Simulation summary

Calculations on Ti2ZrNi (P4/mmm, tetragonal) with HISS yield a lowest zone-center optical phonon frequency (negative if imaginary) of 96.93 cm^-1. Calculations on TaIrSi2 (Pmc21, orthorhombic) with LDA yield a DOS within ~0.2 eV of E_F of 0.321 states/eV per atom. With PBEsol, we obtain for Ag2Pd3Zn (P4/mmm, tetragonal) a volume of 14.9 Å^3/atom. Calculations on SrAu5 (F-43m) with PET-MAD-S 1.6 (machine-learned potential) yield a polycrystalline longitudinal sound velocity of 3.046 km/s, a S-wave velocity of the polycrystalline material of 1.309 km/s and a Debye temperature from elastic constants of 160.5 K.